Sr3NiSi2O8 (C2/c, monoclinic) by PBE+U => lattice constant a 9.530 Å, lattice constant b 5.499 Å, lattice constant c 14.03 Å, β of the conventional cell 90.70 °